{"formula": "Li2TaNbO6", "sg": "C2/c", "xc": "HSE", "remark": "doubtful: it includes the strain energy of another functional's geometry", "configurational energy (C2 ordering taken as zero) [meV atom⁻¹]": 0.216}